Calculations on Cu₂CdSnSe₃Te in Ama2, No. 40 with AM05 (remark: doubtful: it includes the strain energy of another functional's geometry) yield a total-energy difference E − E(ordered Cm) of 4.818 meV atom⁻¹.
With vdW-DF2, we obtain for Ag2CdGeS3Te in Pc (remark: doubtful: it includes the strain energy of another functional's geometry) a total-energy difference E − E(ordered Cm) of -4.693 meV atom⁻¹.
With HSEsol, we obtain for Co2PdPtNi5 in P-1 (P-1 order with 0% unlike pairs) (remark: doubtful: it includes the strain energy of another functional's geometry) a total-energy difference E − E(ordered Cm) of -3.001 meV atom⁻¹.
Calculations on ordered SnS₁.₅Se₀.₅ in P1̄, No. 2 with r2SCAN+D3(BJ) yield a total-energy difference E − E(ordered Cm) of -2.010 meV atom⁻¹.